Formula	Case	Method	Remark	Result
pristine tungsten (110) substrate	C atom (bonded to H and 2 C, and to 2 W of the surface; one of 2 alike) of intact adsorbed aniline, areal coverage of 0.88 per square nanometer	r²SCAN ΔSCF on r²SCAN+rVV10 geometries	not checked against measurements	core-level C 1s binding-energy shift (relative to C bonded to H and 2 C in gaseous aniline, C-C 1.39 Å, the higher in binding energy of 2 such, after adding the adsorbate-free surface's work function) -0.57 eV; initial-state part of the C 1s shift (relative to C bonded to H and 2 C in gaseous aniline, C-C 1.39 Å, the higher in binding energy of 2 such, after adding the adsorbate-free surface's work function) 2.31 eV; final-state (screening) part of the C 1s shift (relative to C bonded to H and 2 C in gaseous aniline, C-C 1.39 Å, the higher in binding energy of 2 such, after adding the adsorbate-free surface's work function) -2.88 eV
SiO2/4H-SiC(11-20)	C atom (bonded to 1 O at 1.46 Å and 3 Si at 1.82 to 1.93 Å; 2.6 Å from the defect's centre; 0.8 Å into the 4H-SiC from the interface) at N on C's site with added H (charge +2; 0.5 Å into the 4H-SiC from the interface) in a stack	HSE06 ΔSCF	atoms' shifts narrowly missed their lab check; one small model of the interface	C 1s core-level shift relative to the mean binding energy inside defect-free 4H-SiC 2.80 eV